We ran r2SCAN+rVV10 on tetragonal GeS₄Sn (110) (I4̄, No. 82) and found that its ionization potential is 6.12 eV.
We ran the study of doping limits (r2SCAN, against HSE06's band edges) on HfO2 (Pbcn) and found that its n-type doping limit below the conduction-band bottom is 0.24 eV and its p-type doping limit above the valence-band top is 1.17 eV.